We ran rVV10 on monoclinic AsGe (C2/m, No. 12) and found that its enthalpy of formation is -0.03 eV/atom.

We ran PET-MAD-S 1.6 (machine-learned potential) on AgCu₂PSe₄ (I-42m, No. 121) and found that its enthalpy of formation is -0.20 eV/atom.

We ran r2SCAN meta-GGA on Al₄As₇Ga₃ (I-4m2, No. 119) and found that its enthalpy of formation is -0.56 eV/atom.

When Ca₂O₅Zn₃ (R-3m, No. 166) is calculated with BLYP (remark: doubtful: it includes the strain energy of another functional's geometry), the enthalpy of formation is -2.15 eV/atom.

When CsRb3S2 (P-4m2) is calculated with rMS-RPBEl, the enthalpy of formation is -0.99 eV/atom.

When Co₅MnNi₂ (I4/mmm, No. 139) is calculated with DFT (PBEsol), the enthalpy of formation is 0.02 eV/atom.

When CaCl₃SbSr₂ (P4/mmm, No. 123) is calculated with PET-OMAD-S (machine-learned potential), the enthalpy of formation is -1.93 eV/atom.

We ran DFT (PBEsol) on CsIrSe₂ (R-3m, No. 166) and found that its enthalpy of formation is -0.62 eV/atom.

When Ba₃OS₄Si (R3m, No. 160) is calculated with r2SCAN meta-GGA, the enthalpy of formation is -2.19 eV/atom.

We ran r2SCAN meta-GGA on ordered In₀.₅Al₁.₅O₃ (R-3, No. 148) and found that its enthalpy of formation is -2.81 eV/atom.

We ran rVV10 on InSSb₃Te₅ (Pm, No. 6) and found that its enthalpy of formation is -0.18 eV/atom.

We ran PET-MAD-S 1.6 (machine-learned potential) on CNTaV (P-3m1, No. 164) and found that its enthalpy of formation is -0.73 eV/atom.

We ran DFT (PBEsol) on N₄TaV₂Zr (P2/m, No. 10) (remark: doubtful: the run may have ended in a false, metastable or unconverged electronic or spin state) and found that its enthalpy of formation is -1.29 eV/atom.

We ran DFT-LDA on CaMgSe₂ (R3m, No. 160) and found that its enthalpy of formation is -1.62 eV/atom.

We ran DFT (PBEsol) on Sn2GeSi5 (Cmm2) and found that its enthalpy of formation is 0.10 eV/atom.

When ordered MoSSe₀.₅Te₀.₅ (P3m1, No. 156) is calculated with r2SCAN+rVV10, the enthalpy of formation is -0.53 eV/atom.

When Pb₂PtRhTi₂ (P-6m2, No. 187) is calculated with DFT (PBEsol), the enthalpy of formation is -0.28 eV/atom.

When AgAl₄Si (R-3m, No. 166) is calculated with DFT (PBEsol), the enthalpy of formation is 0.02 eV/atom.

We ran HSE06 hybrid DFT on Pt₄ScY₃ (P4/mmm, No. 123) and found that its enthalpy of formation is -1.33 eV/atom.

We ran r2SCAN meta-GGA on ordered ZnS₀.₅Te₀.₅ (R3m, No. 160) and found that its enthalpy of formation is -0.70 eV/atom.

We ran rMS-RPBEl on Au₅PSi (P4/mmm, No. 123) (remark: doubtful: it includes the strain energy of another functional's geometry) and found that its enthalpy of formation is 0.19 eV/atom.

We ran DFT (PBEsol) on GeLi₂MgS₂Se₂ (C2, No. 5) and found that its enthalpy of formation is -0.96 eV/atom.

When V4GaSn (P4/mmm) is calculated with SevenNet-l3i5 (machine-learned potential), the enthalpy of formation is -0.15 eV/atom.

We ran MS1 on ordered Cs₀.₅K₀.₅BeBr₃ (Cm, No. 8) and found that its enthalpy of formation is -1.50 eV/atom.

We ran DFT (PBEsol) on CuNbPt (P-6m2, No. 187) and found that its enthalpy of formation is -0.41 eV/atom.

When NbO₁₂Y₆ (R-3, No. 148) is calculated with DFT (PBEsol), the enthalpy of formation is -3.41 eV/atom.

When TaRuAgCu (Pmmm) is calculated with MACE-MPA-0 (machine-learned potential), the enthalpy of formation is 0.12 eV/atom.

When In₄N₃Sb (P-43m, No. 215) is calculated with DFT (PBEsol), the enthalpy of formation is 0.31 eV/atom.

When Al₇InN₅P₃ (Pm, No. 6) is calculated with DFT-LDA, the enthalpy of formation is -0.89 eV/atom.

We ran HSE06 hybrid DFT on ordered PbMgS₁.₅Se₀.₅ (Pmm2, No. 25) and found that its enthalpy of formation is -0.88 eV/atom.

We ran SevenNet-0 (machine-learned potential) on Br₂Cs₂I₂Pt (Pmm2, No. 25) and found that its enthalpy of formation is -1.21 eV/atom.

We ran r2SCAN meta-GGA on Cu₂LaMg (R-3m, No. 166) and found that its enthalpy of formation is -0.15 eV/atom.